Simulation summary

Compound; Symmetry; System; Functional; Result
Ca2Pd3Si; R-3m; Ga substituting for Si, 1 in 4; r2SCAN+rVV10; density of states within about 0.4 eV of the Fermi level 0.322 states/eV per atom
Ir₄Sr₂GeSb₃; P4̄m2; Ge_{Ir}[0] (site 3 of 3), supercell of 30 atoms; DFT-PBEsol; density of states within about 0.4 eV of the Fermi level 0.530 states/eV per atom
ZnCoRh₂Sc₄; R3̄m; Cu_{Rh}, substituted fraction x = 1/8; HSE12s; density of states within about 0.4 eV of the Fermi level 0.419 states/eV per atom
Pt₃Sn₂S₂Se₈; P3m1; Sn_{Se}[0] (site 1 of 8), supercell of 45 atoms; r2SCAN+D3(BJ); density of states within about 0.4 eV of the Fermi level 0.182 states/eV per atom
Ni₃MnTe₃Se; R3m; -; DFT-r2SCAN; density of states within about 0.4 eV of the Fermi level 0.624 states/eV per atom
AgSc₃Cd₂; P4/mmm; -; DFT-PBEsol; "density of states within about 0.4 eV of the Fermi level 1.019 states/eV per atom; shear modulus (Hill average) 36.57 GPa; Young's modulus (Hill average) 95.32 GPa; elastic constant C11 107.7 GPa; elastic constant C12 64.69 GPa; elastic constant C13 70.48 GPa"
ZrMnSrN₃; P2₁/m; -; DFT-PBEsol; "density of states within about 0.4 eV of the Fermi level 0.399 states/eV per atom; spin polarisation near the Fermi level -10.57 %; shear modulus (Hill average) 64.29 GPa; Young's modulus (Hill average) 160.1 GPa; largest spin moment on one atom 1.056 μB; Poisson's ratio (Hill average) 0.245"
Cu₅Ge; C2/m; Ge_{Cu}[0] (site 2 of 3), supercell of 36 atoms; r2SCAN+D3(BJ)-ATM; density of states within about 0.4 eV of the Fermi level 0.280 states/eV per atom
Cr₄MoHf; F4̄3m; Va_{Mo}[0], supercell of 24 atoms; DFT-r2SCAN; density of states within about 0.4 eV of the Fermi level 0.852 states/eV per atom
Zn₄NiY; P6̄m2; -; DFT-HSE06; density of states within about 0.4 eV of the Fermi level 0.428 states/eV per atom
Cr₂La₂CSi₂; I4/mmm; Va_{Cr}[0], supercell of 35 atoms; DFT-r2SCAN; density of states within about 0.4 eV of the Fermi level 0.618 states/eV per atom
Pd₄Sr₂As₃; C2; -; DFT-PBEsol; density of states within about 0.4 eV of the Fermi level 0.426 states/eV per atom